Calculated properties

When O elimination from adsorbed MoO2(acac)2, giving MoO(acac)2* and O*, on Mo(110) at an Zn precoverage of 14.3 nm⁻² (1.75 nm² cell, acac: acetylacetonate) is calculated with harmonic transition-state theory on RPBE//rev-vdW-DF2 (remark: may be too fast, as any rise to the separated fragments isn't counted), the log10 of the reactive sticking coefficient at 300 °C is -26.9.
When dissociation of adsorbed C2H2 into 2 adsorbed CH on the Si-terminated Mo3Si(110) surface precovered with 11.8 N per nm² (slab cell with a surface area of 1.35 nm²) is calculated with harmonic transition-state theory on optB88-vdW//rev-vdW-DF2 (remark: the same calculation in rev-vdW-DF2 missed its lab check on clean surfaces' barriers; the layer has a lower arrangement that the search missed; the surface itself rearranges; the layer rearranges into a lower form than its reference; may include a further rebuilding of the surface; any barrier to entering the layer is left out), the log10 of the reactive sticking coefficient at 300 °C, neglecting site blocking by the layer is 0.0.
When the reaction Ru(dmpd)2* → Ru(CH3C(CH2)CHC(CH2)CH2)(dmpd)* + H* on Ru(10-15) precovered with 5.9 O per nm² (1.69 nm² cell, dmpd: 2,4-dimethylpentadienyl) is calculated with harmonic transition-state theory on RPBE//rev-vdW-DF2 (remark: the layer rearranges into a higher form than its reference, and a lower one may exist; the search may have missed a lower arrangement of the layer; may be too fast, as any rise to the separated fragments isn't counted), the log10 of the reactive sticking coefficient at 300 °C, neglecting site blocking by the layer is -18.5.
When Si3H8* scission to SiH3SiHSiH3* + H* over Ni-terminated δ-phase Ni2Si (100) (lattice axes b < a < c) carrying 2.9 preadsorbed PF3 per nm² (slab cell with a surface area of 1.05 nm²) is calculated with harmonic transition-state theory on RPBE//rev-vdW-DF2 (remark: the layer rearranges into a higher form than its reference, and a lower one may exist), the log10 of the reactive sticking coefficient at 300 °C, neglecting site blocking by the layer is 0.0.
We ran harmonic transition-state theory on optB88-vdW//rev-vdW-DF2 on the reaction SiH3N(CH3)2* → N(CH3)2* + SiH3* on Si-terminated TaSi2(10-12) precovered with 3.9 N(CH3)2 per nm² (slab cell with a surface area of 1.53 nm²) (remark: the same calculation in rev-vdW-DF2 missed its lab check on clean surfaces' barriers; the barrier may be far too high, as the path may not begin at the reactant's lowest pose; the layer rearranges into a higher form than its reference, and a lower one may exist; a lower path, on which other bonds change too, may exist; may be too fast, as any rise to the separated fragments isn't counted) and found that its log10 of the reactive sticking coefficient at 300 °C, neglecting site blocking by the layer is -13.1.
We ran harmonic transition-state theory on optB88-vdW//rev-vdW-DF2 on CH3CH(CH3)OH* dissociation to CH3C(CH3)OH* + H* on Cl/Ir(111) with 7.8 Cl atoms/nm² (slab cell with a surface area of 1.03 nm²) (remark: the same calculation in rev-vdW-DF2 missed its lab check on clean surfaces' barriers; the barrier may be too high, as the path starts above the reactants' lowest state; the search may have missed a lower arrangement of the layer; the barrier may be too low, as DFT didn't follow the whole path; any barrier to entering the layer is left out; may be too fast, as any rise to the separated fragments isn't counted) and found that its log10 of the reactive sticking coefficient at 300 °C, neglecting site blocking by the layer is -4.8.
When the reaction HI* → H* + I* on Rh(111) precovered with 1.9 (EtCp) per nm² (slab cell with a surface area of 1.57 nm²) is calculated with harmonic transition-state theory on optB88-vdW//rev-vdW-DF2 (remark: the same calculation in rev-vdW-DF2 missed its lab check on clean surfaces' barriers; any barrier to entering the layer is left out; the saddle is mainly another motion than the bond's breaking), the log10 of the reactive sticking coefficient at 300 °C, neglecting site blocking by the layer is 0.0.
We ran harmonic transition-state theory on RPBE//rev-vdW-DF2 on cleavage of SiCl4* into SiCl3* + Cl* on a tetragonal WSi2(112) slab terminated by Si and pre-covered by 4.0 N(CH3)2 per nm² (slab cell with a surface area of 1.24 nm²) (remark: the barrier may be too low, as DFT didn't follow the whole path; may be too fast, as any rise to the separated fragments isn't counted) and found that its log10 of the reactive sticking coefficient at 300 °C, neglecting site blocking by the layer is -14.4.
We ran harmonic transition-state theory on RPBE//rev-vdW-DF2 on the reaction SiH4* → SiH3* + H* on Ni/Si-terminated NiSi(111) precovered with 1.9 (Cp) per nm² (slab cell with a surface area of 1.54 nm²) (remark: the surface itself rearranges; any barrier to entering the layer is left out) and found that its log10 of the reactive sticking coefficient at 300 °C, neglecting site blocking by the layer is -4.9.
We ran harmonic transition-state theory on RPBE//rev-vdW-DF2 on the surface reaction SiH2I2* → SiH2I* + I* over PtSi(011), Si-terminated, axes b < a < c, with a preadsorbed Pt density of 17.7 per nm² (slab cell with a surface area of 1.58 nm²) (remark: the saddle is mainly another motion than the bond's breaking; further bonds break past the saddle) and found that its log10 of the reactive sticking coefficient at 300 °C is -6.0.
When the reaction TiCpCl3* → Ti(cyclo[CCHCHCHCH])Cl3* + H* on Al-terminated Al3Ti(110) precovered with 17.1 H per nm² (slab cell with a surface area of 1.4 nm²) is calculated with harmonic transition-state theory on rev-vdW-DF2 (remark: this method missed its lab check on clean surfaces' barriers; the surface itself rearranges; the layer rearranges into a higher form than its reference, and a lower one may exist; the search may have missed a lower arrangement of the layer; any barrier to entering the layer is left out; may be too fast, as any rise to the separated fragments isn't counted), the log10 of the reactive sticking coefficient at 300 °C, neglecting site blocking by the layer is -5.0.
When SiH3Cl(ads) → SiH2Cl(ads) + H(ads) on Si-terminated RhSi(011), MnP structure with axes b < a < c, at an Cl precoverage of 8.8 nm⁻² (slab cell with a surface area of 1.58 nm²) is calculated with harmonic transition-state theory on RPBE//rev-vdW-DF2, the log10 of the reactive sticking coefficient at 300 °C, neglecting site blocking by the layer is -19.9.
We ran harmonic transition-state theory on r2SCAN+rVV10//rev-vdW-DF2 on the decomposition of RhCl(CO)2* to Rh(CO)2* + Cl* over Al/Rh-terminated RhAl(110) in the presence of coadsorbed CH3 (5.9 nm⁻²) (slab cell with a surface area of 1.01 nm²) (remark: the same calculation in rev-vdW-DF2 missed its lab check on clean surfaces' barriers; any barrier to entering the layer is left out; no saddle, as the path falls straight to the products; may be too fast, as any rise to the separated fragments isn't counted) and found that its log10 of the reactive sticking coefficient at 300 °C, neglecting site blocking by the layer is 0.0.
When the reaction SiHCl3* → SiHCl2* + Cl* on Si-terminated C54-TiSi2(111) precovered with 10.3 Cl per nm² (1.36 nm² cell) is calculated with harmonic transition-state theory on optB88-vdW//rev-vdW-DF2 (remark: the same calculation in rev-vdW-DF2 missed its lab check on clean surfaces' barriers; the layer has a lower arrangement that the search missed; the surface itself rearranges; counts from the reactant's rearranged layer; the top may be too high, as its layer is in a higher form than the reactant's; may include a further rebuilding of the surface), the log10 of the reactive sticking coefficient at 300 °C, neglecting site blocking by the layer is -20.3.
When the reaction Co(Me-amd)2* → Co(CH3NC(CH2)NCH3)(Me-amd)* + H* on Si-terminated CoSi2(111) precovered with 6.1 I per nm² (1.49 nm² cell, Me-amd: N,N'-dimethylacetamidinate) is calculated with harmonic transition-state theory on rev-vdW-DF2 (remark: this method missed its lab check on clean surfaces' barriers; the surface itself rearranges; the search may have missed a lower arrangement of the layer; may be too fast, as any rise to the separated fragments isn't counted), the log10 of the reactive sticking coefficient at 300 °C, neglecting site blocking by the layer is -15.3.
We ran harmonic transition-state theory on rev-vdW-DF2 on the surface reaction AlI3(ads) → AlI2(ads) + I(ads) on Al/Ir-terminated IrAl(110) with 15.6 Ir adatoms per nm² (slab cell with a surface area of 1.02 nm²) (remark: this method missed its lab check on clean surfaces' barriers; may be too fast, as any rise to the separated fragments isn't counted) and found that its log10 of the reactive sticking coefficient at 300 °C is 0.0.